1. Cs3RbWSeO6 (P3, No. 143): PET-OMat-S+D3(BJ) (machine-learned potential) C44 3.46 GPa, highest Γ-point phonon frequency of the simulation cell 867.9 cm-1, mixing enthalpy with respect to P3 Cs4WSeO6 and P3 Rb4WSeO6 -1.455 meV/atom, isotropic Poisson ratio (VRH) 0.362, polycrystalline P-wave velocity 2.565 km s⁻¹, polycrystalline shear wave velocity 1.193 km s⁻¹
2. HfZr2SnO8 (P-42m, No. 111): DFT (PBE) C44 30.94 GPa, highest Γ-point phonon frequency of the simulation cell 686.9 cm-1, isotropic Poisson ratio (VRH) 0.402, polycrystalline P-wave velocity 6.055 km s⁻¹, polycrystalline shear wave velocity 2.452 km s⁻¹, Debye temperature from elastic constants 367.3 K
3. In2CS (R3m, No. 160): PET-OMAD-S (machine-learned potential) C44 20.23 GPa, isotropic Poisson ratio (VRH) 0.308, polycrystalline P-wave velocity 4.506 km s⁻¹, polycrystalline shear wave velocity 2.374 km s⁻¹, Debye temperature from elastic constants 288.3 K
4. Pb5S3Te2 (R-3m, No. 166): PET-MAD-S 1.6 (machine-learned potential) C44 38.60 GPa, isotropic Poisson ratio (VRH) 0.286, polycrystalline P-wave velocity 3.240 km s⁻¹, polycrystalline shear wave velocity 1.774 km s⁻¹, Debye temperature from elastic constants 189.7 K
5. InAlO3 (R3c, No. 161): SevenNet-l3i5 (machine-learned potential) C44 83.17 GPa
6. Zn2PBr (P3m1, No. 156): PET-MAD-S 1.6+D3(BJ) (machine-learned potential) C44 7.66 GPa, isotropic Poisson ratio (VRH) 0.304
7. LiCo3Fe3SiGe3 (R3m, No. 160): PET-OMat-S (machine-learned potential) C44 55.87 GPa, highest Γ-point phonon frequency of the simulation cell 494.1 cm-1, mixing enthalpy with respect to R3m LiCo3Fe3Ge4 and R3m LiCo3Fe3Si4 -3.39 meV/atom, isotropic Poisson ratio (VRH) 0.284, polycrystalline P-wave velocity 5.815 km s⁻¹, polycrystalline shear wave velocity 3.192 km s⁻¹
8. MgZnSnGeO6 (R3): SevenNet-l3i5 (machine-learned potential) C44 37.21 GPa, highest Γ-point phonon frequency of the simulation cell 627.1 cm-1, mixing enthalpy with respect to R3 MgZnGe2O6 and R3 MgZnSn2O6 4.051 meV/atom, isotropic Poisson ratio (VRH) 0.312, polycrystalline P-wave velocity 6.109 km s⁻¹, polycrystalline shear wave velocity 3.191 km s⁻¹
9. LiNbO3-type lithium tantalate: DFT (PBE) C44 85.73 GPa, isotropic Poisson ratio (VRH) 0.221, polycrystalline P-wave velocity 5.714 km s⁻¹, polycrystalline shear wave velocity 3.419 km s⁻¹, Debye temperature from elastic constants 508.9 K; vs experimental value: C44 = 96 GPa (single crystal, 298 K, constant electric field), Poisson's ratio = 0.207 (trigonal, 298 K, Hill average of single-crystal elastic constants), longitudinal speed of sound = 6.19 km/s, transverse speed of sound = 3.6 km/s, Debye temperature = 527.6 K (trigonal, 298 K, from elastic constants, Hill average of single-crystal elastic constants)
10. Al2NP (R-3m, No. 166): MACE-MPA-0 (machine-learned potential) C44 72.90 GPa
11. MgZnGe2O6 (R3, No. 146): DFT (PBE) C44 47.47 GPa, isotropic Poisson ratio (VRH) 0.300, polycrystalline P-wave velocity 6.895 km s⁻¹, polycrystalline shear wave velocity 3.683 km s⁻¹, Debye temperature from elastic constants 564.5 K
12. HfTiSiGeO8 (I-4m2, No. 119): MACE-MPA-0 (machine-learned potential) C44 70.82 GPa, highest Γ-point phonon frequency of the simulation cell 984.3 cm-1, mixing enthalpy with respect to I-4m2 HfTiSi2O8 and I-4m2 HfTiGe2O8 -3.947 meV/atom, isotropic Poisson ratio (VRH) 0.347, polycrystalline P-wave velocity 7.217 km s⁻¹, polycrystalline shear wave velocity 3.492 km s⁻¹